DFT results

Calculations on the reaction O-ZrCl3* + H2O → O-ZrCl2(OH)* + HCl (co-reactant's ligand exchange; following O-H* + ZrCl4 → O-ZrCl3* + HCl; the grafted Zr is bonded to one O and one OH of the surface) on a-HfO2 (6.7 OH/nm²) (simulation cell of area 1.19 nm²) with transition-state theory on RPBE//r2SCAN+rVV10 (remark: r2SCAN+rVV10 missed its lab check on barriers; a higher saddle may lie on the way; one patch of a glass that a learned potential made; the barrier may be largely the molecule's release from another site; the saddle may be that of another motion) yield a decadic logarithm of the unimolecular rate constant (s⁻¹) for reaction of the adsorbed complex at 400 °C of 9.7.
With PBEsol ΔSCF on r2SCAN+rVV10 geometries, we obtain for an O atom (in a molecule with no bond to the surface; bonded to C and Pd; one of 4 alike) of intact adsorbed Pd(acac)2 on low-cristobalite SiO2 (101) facet terminated by single silanols at 4.9/nm² (surface coverage 0.61 nm⁻²) (remark: its lab check passed, but had no case like this) an O 1s BE (vs. E_vac of the adsorbate-free surface, one-point calibration to experiment) of 537.99 eV and an O 1s chemical shift referenced to the substrate's own O 1s line of 0.05 eV.